acetylacetone (enol) adsorbed on bare tetragonal SrTiO3(001), SrO-ended, molecularly adsorbed at 0.83 per nm² by HSE06-D3//r²SCAN+rVV10 (remark: the real surface's reconstruction is left out; at best metastable, as a reacted form is lower in r2SCAN+rVV10; a bond of the surface opens) -> adsorption energy, negative when adsorption is favourable -2.16 eV
N2H4 adsorbed on Ru(0001) precovered with 5.9 CH3 per nm², 1.02 nm² cell by rev-vdW-DF2 (remark: this method missed its lab check on clean surfaces) -> surface binding energy of the adsorbate, E_b (negative if bound) -1.26 eV, coverage-induced change in adsorption energy from the clean surface (positive if weaker) 0.48 eV